First-principles data

trigonal Mg3Pd4In2 [P-3m1], Ga_In, sublattice concentration 1/8; HSE12s; density of states within about 0.4 eV of the Fermi energy 0.307 states/eV per atom
tetragonal Zr2NbPd [P4/mmm]; DFT-PBEsol; density of states within about 0.4 eV of the Fermi energy 0.903 states/eV per atom
monoclinic Zr2Ti5NiSi8 [Pm], V_Zr[0] (5-fold site), calculated in a cell of 32 atoms; DFT-r2SCAN; density of states within about 0.4 eV of the Fermi energy 0.542 states/eV per atom
trigonal Ca2Pd6Sb3 [P31m], In_Sb, sublattice concentration 1/9; OFR2; density of states within about 0.4 eV of the Fermi energy 0.423 states/eV per atom
Y2NiGe6 [Pm], Hf substituting for Y (10-fold site), 1 in 8; HISS; density of states within about 0.4 eV of the Fermi energy 0.191 states/eV per atom
tetragonal Y2RuPt3Ga4 [P-4m2], Pt_Ga[0] (site 1 of 3), calculated in a cell of 30 atoms; DFT-r2SCAN; density of states within about 0.4 eV of the Fermi energy 0.449 states/eV per atom
tetragonal Cs2NbClI5 [I4mm]; r2SCAN+SOC; density of states within about 0.4 eV of the Fermi energy 0.745 states/eV per atom
tetragonal Fe2ZnAl [I4/mmm], Sn_Zn, sublattice concentration 1/9; DFT-r2SCAN; density of states within about 0.4 eV of the Fermi energy 0.584 states/eV per atom; spin polarisation near the Fermi level -41.90 %; net μ_spin per cell 42.49 μ_B; maximum local spin moment 2.544 μ_B
tetragonal AgAl7 [P4/mmm], Ag_Al[0] (site 3 of 4), calculated in a cell of 32 atoms; DFT-HSE06; density of states within about 0.4 eV of the Fermi energy 0.316 states/eV per atom
rhombohedral Ba3SrAs [R-3m]; MS0; density of states within about 0.4 eV of the Fermi energy 0.922 states/eV per atom
trigonal LaGa2Ge2 [P-3m1], Ge_i[0], calculated in a cell of 30 atoms; DFT-PBEsol; density of states within about 0.4 eV of the Fermi energy 0.345 states/eV per atom
rhombohedral In3Se4 [R-3m], Lu_In (6-fold site), sublattice concentration 1/12; rVV10; density of states within about 0.4 eV of the Fermi energy 0.248 states/eV per atom